| compound | symmetry | case | method | total manganese spin population [electrons] | total oxygen spin population [electrons] | total zirconium spin population [electrons] |
|---|---|---|---|---|---|---|
| monoclinic ZrO2 | P21/c | Mn on Zr's site, charge -1, spin 2, about C1 symmetry | DD-PBE0 on HSE06 geometries | 3.82 | 0.14 | 0.04 |